{"formula": "Ca4Au", "sg": "Pm-3m", "xc": "DFT (r2SCAN)", "magnetic moment [Bohr magnetons per atom]": 0.0}
{"formula": "K₂NaLiSe₂", "sg": "Ibam, no. 72", "xc": "r²SCAN+rVV10", "valence-band separation Ev1 − Ev2 [eV]": 0.00}
{"formula": "NbAg₂Zn₃", "sg": "P4/mmm, no. 123", "xc": "DFT (r2SCAN)", "average Bader volume of Nb [Å³]": 16.4, "average Bader volume of Ag [Å³]": 17.5, "average Bader volume of Zn [Å³]": 14.2}
{"formula": "Ni₂Pt₅Ge", "sg": "Pbam, no. 55", "xc": "hybrid DFT (HSE06)", "calculated Eg [eV]": 0.0}